Calculated properties

According to PBEsol, NbTa2K3O9 (space group Cmmm, #65) (remark: doubtful) has a hole mass (harmonic mean over directions) of 1.455 m_e.

According to SCAN+rVV10, LiGeNO (space group R3m, #160) (remark: doubtful: the cell isn't fully relaxed) has a hole mass (harmonic mean over directions) of 1.258 m_e.

At the PBEsol level, Ba4SeS5 (space group Cm) (remark: doubtful) shows a hole mass (harmonic mean over directions) of 0.607 m_e.

According to TPSS, SnHf2S3Se3 (space group R3, #146) has a hole mass (harmonic mean over directions) of 0.321 m_e.

According to TASK, LiAgGa2S4 (space group I-4) (remark: doubtful) has a hole mass (harmonic mean over directions) of 1.949 m_e.

According to r2SCAN, CuAu-ordered copper indium sulfide (space group P-4m2, #115) has a hole mass (harmonic mean over directions) of 0.235 m_e, a shear modulus (Hill average) of 27.39 GPa, a Young's modulus (Hill average) of 73.13 GPa, an energy relative to the I-42d structure of 1.13 meV/atom and a Poisson's ratio (Hill average) of 0.335. Experimentally, CuInS2 (roquesite, I-42d) has a hole mass of 1.3 m_e (Hall effect).

According to r2SCAN, In3AlGa2P5Bi (space group Cm, #8) (remark: doubtful: the gap is so narrow that the bands may be inverted) has a hole mass (harmonic mean over directions) of 0.092 m_e.

According to PBEsol, Si3CO8 (space group C2, #5) has a hole mass (harmonic mean over directions) of 2.195 m_e, a shear modulus (Hill average) of 49.24 GPa, a Young's modulus (Hill average) of 97.70 GPa, a highest zone-centre vibration of the computed cell of 1175 cm⁻¹, an energy of mixing from SiO2 and CO2 in the P41212 structure of 35.10 meV/atom and a Poisson's ratio (Hill average) of -0.008.

According to TASK, GePbS4 (space group I-4, #82) (remark: doubtful) has a hole mass (harmonic mean over directions) of 0.751 m_e.

According to r2SCAN+rVV10, YSi2NbO8 (space group I-4, #82) has a hole mass (harmonic mean over directions) of 1.560 m_e.

According to MS-B86bl, CsNaTe (space group P-6m2) has a hole mass (harmonic mean over directions) of 0.966 m_e.

At the r2SCAN level, Y4ZnSe7 (space group Cm, #8) shows a hole mass (harmonic mean over directions) of 0.515 m_e.